r²SCAN predicts that GdV6Sn6 (P6/mmm) has an average Bader volume of Gd of 17.9 Å3, an average Bader volume of V of 13.5 Å3 and an average Bader volume of Sn of 25.1 Å3. r2SCAN+rVV10 predicts that As2 Be1 K4 (R-3m) has an average Bader volume of K of 25.5 Å3, an average Bader volume of Be of 5.0 Å3 and an average Bader volume of As of 61.1 Å3. r²SCAN gives O8 Ta1 Tl1 V2 (Pnma) an average Bader volume of Tl of 30.8 Å3, an average Bader volume of Ta of 9.0 Å3, an average Bader volume of V of 7.6 Å3 and an average Bader volume of O of 16.5 Å3. r²SCAN gives Ti5FeIr6 (Immm) an average Bader volume of Ti of 8.7 Å3, an average Bader volume of Fe of 11.4 Å3 and an average Bader volume of Ir of 20.1 Å3. r²SCAN predicts that Ag3 F6 Mg1 (P21/c) has an average Bader volume of Ag of 17.2 Å3, an average Bader volume of Mg of 4.4 Å3 and an average Bader volume of F of 12.9 Å3. r²SCAN gives Si2 Y3 (Immm) an average Bader volume of Y of 19.4 Å3 and an average Bader volume of Si of 30.9 Å3. r²SCAN predicts that Cu1 In1 O3 S1 Sr2 (P4/nmm) has an average Bader volume of Sr of 17.4 Å3, an average Bader volume of Cu of 13.3 Å3, an average Bader volume of In of 11.8 Å3, an average Bader volume of O of 15.3 Å3 and an average Bader volume of S of 24.1 Å3. r2SCAN+U gives Ca1 Fe1 O6 Te1 (P-31c) an average Bader volume of Ca of 12.4 Å3, an average Bader volume of Fe of 6.9 Å3, an average Bader volume of Te of 8.5 Å3 and an average Bader volume of O of 14.4 Å3. r²SCAN predicts that Ag3 Au7 Zn2 (P2/m) has an average Bader volume of Ag of 16.4 Å3, an average Bader volume of Au of 19.7 Å3 and an average Bader volume of Zn of 12.3 Å3. r2SCAN+rVV10 gives Al1 Ga4 Sb5 (R3m) an average Bader volume of Ga of 20.7 Å3, an average Bader volume of Al of 10.0 Å3 and an average Bader volume of Sb of 38.7 Å3. r2SCAN+rVV10 gives C15H17Cl2NO2 (P-1) an average Bader volume of C of 8.6 Å3, an average Bader volume of H of 6.5 Å3, an average Bader volume of O of 15.4 Å3, an average Bader volume of N of 10.9 Å3 and an average Bader volume of Cl of 29.3 Å3. r2SCAN+rVV10 predicts that As1 I1 Pb2 (R-3m) has an average Bader volume of Pb of 28.0 Å3, an average Bader volume of As of 30.9 Å3 and an average Bader volume of I of 43.5 Å3. r²SCAN gives Fe3 In1 Sn5 (P6/mmm) an average Bader volume of Fe of 13.4 Å3, an average Bader volume of In of 28.6 Å3 and an average Bader volume of Sn of 26.6 Å3. r²SCAN predicts that Mg1 Si2 Y1 (I41/amd) has an average Bader volume of Y of 16.7 Å3, an average Bader volume of Mg of 7.5 Å3 and an average Bader volume of Si of 27.4 Å3. r²SCAN gives O12 Sc6 Se1 (R-3) an average Bader volume of Sc of 8.4 Å3, an average Bader volume of Se of 6.4 Å3 and an average Bader volume of O of 12.6 Å3. r2SCAN+rVV10 predicts that C15H17NO3 (P21) has an average Bader volume of C of 9.1 Å3, an average Bader volume of H of 6.4 Å3, an average Bader volume of O of 13.6 Å3 and an average Bader volume of N of 15.9 Å3.